Simulation summary

| Crystal | System | Functional | Remark | Result |
|---|---|---|---|---|
| dried amorphous SiO2, with strained, exposed Si and 1.4 free OH per nm² | BCl3 adsorbed, 1.45 nm² cell | ωB97M-V//r²SCAN+rVV10 | not checked against measurements; one patch of a glass that a learned potential made; the slab has a lower form | adsorption energy for molecular (undissociated) adsorption, negative if favorable -0.67 eV |
| reduced-density amorphous InGaZnO4 (ρ = 4.75 g cm⁻³) | Zn atom (bonded to 4 O; 3.85 Å from the defect) at an O vacancy holding one H (charge -1; as H on metal; the missing O was bonded to 2 In and 1 Ga; nearest metals Ga at 1.6 Å, In at 2.3 Å, Ga at 3.3 Å, In at 3.6 Å and In at 3.7 Å) | LAK on r²SCAN geometries | such values missed their lab check; a learned potential made the glass; metals trap two of the electrons, and in HSE06 such forms are almost never as stable as charge +1 | ⁶⁷Zn quadrupolar coupling constant C_Q -16.1 MHz |
| clean (0001) facet of Ru | reaction Ru(C6H6)(chd) → Ru(chd)* + C6H6* (Ru(C6H6)(chd) = (benzene)(1,3-cyclohexadiene)ruthenium), in-plane cell area 1.01 nm² | RPBE//r²SCAN+rVV10 | r2SCAN+rVV10 missed its lab check on barriers; a higher saddle may lie on the way; crowded by its periodic images; the saddle covers only part of the step | ΔE‡ relative to the separated reactants 0.72 eV |